Calculated properties

r²SCAN+rVV10 run on C14H19NO2 (space group No. 4) finished: electron effective mass = 11.00 m_0